First-principles data

- hexagonal Lu₈Te [P6̄2m, No. 189], geometry optimized at the r²SCAN level: LAK + Boltzmann transport with a constant mean free path (remark: the same calculation in r2SCAN missed its lab check; so anisotropic that a polycrystal's value can lie far from the mean) apparent carrier density from the size of the mean Hall coefficient at 295 K 3.59 ×10²² cm⁻³, Hall mobility at 295 K per nm of mean free path 0.778 cm²/(V s)
- wurtzite GaN [P63mc], Re on Ga's site, in its lowest form at each charge: r2SCAN meta-GGA (remark: not checked against measurements) relaxation volume (charge +1, Fermi level at the valence band top) 4.6 Å³, relaxation volume (charge +1, Fermi level at the conduction band bottom) 10.3 Å³, slope of the formation energy with tensile biaxial strain in the (001) plane (charge +1, Fermi level at the valence band top) -149 meV/%, slope of the formation energy with tensile strain under uniaxial stress along [100] (charge +1, Fermi level at the valence band top, minimum over orientations) -59 meV/%, slope of the formation energy with tensile strain under uniaxial stress along [100] (charge +1, Fermi level at the valence band top, maximum over orientations) -46 meV/%
- gaseous HfH2Cl2⁺, doublet, rearranged, cation of: dichlorodihydridohafnium: ωB97X-D3(BJ) shortest Hf-H distance 2.337 Å, shortest Hf-Cl distance 2.250 Å
- the reaction RuH2(PF3)4(g) + 4 N2O(g) → Ru(s) + 4 POF3(g) + H2(g) + 4 N2(g): r2SCAN+rVV10//rev-vdW-DF2 (remark: this method missed its lab check, putting depositions too far uphill) electronic reaction energy -10.98 eV, reaction free energy with each gas at 1 bar (200 °C) -13.80 eV, reaction free energy with each gas at 1 bar (300 °C) -14.33 eV, reaction free energy with each gas at 1 bar (400 °C) -14.86 eV
- single Cl-for-O substitution in an amorphous oxide with cation composition In:Ga:Zn = 1:3:6, charge -1, as a chloride ion, with two electrons trapped near it, with Cl bonded to Ga at 2.25 Å, Zn at 2.46 Å: r2SCAN meta-GGA (remark: a learned potential made the glass; in a larger cell the conduction band may take its electrons) highest harmonic wavenumber of the defect's atoms, with the host held 274 cm-1, Bader charge of that Cl -0.64 e
- Al-terminated θ-CuAl2(001) with 16.0 O atoms per nm², deposited at random and annealed, arithmetic mean, n = 2 samples, simulation cell 144 Å² in area: r2SCAN + Boltzmann transport (remark: this method missed its lab check on pure metals) diffuseness 1 - p of electron scattering (share of drift momentum lost, 0 if specular) 0.807, added resistivity times thickness per surface of a thick film 16.06 μΩ cm nm
- reaction Ti(CH3CH(CH3)O)4(g) + 2 SiH2Cl2(g) → TiSi2(s) + 4 CH3C(CH3)O(g) + 2 H2(g) + 4 HCl(g): RPBE//rev-vdW-DF2 (remark: this method missed its lab check, putting depositions too far uphill) electronic reaction energy 7.24 eV, reaction free energy with each gas at 1 bar (200 °C) 1.62 eV, reaction free energy with each gas at 1 bar (300 °C) 0.62 eV, reaction free energy with each gas at 1 bar (400 °C) -0.39 eV
- gas-phase dissociation (CF3)2C=CH2 → CF3CCH2 + CF3, parent molecule: hexafluoroisobutene: B2GP-PLYP-D3(BJ)//ωB97X-D3(BJ) (remark: not checked against measurements) bond dissociation energy at 0 K 4.46 eV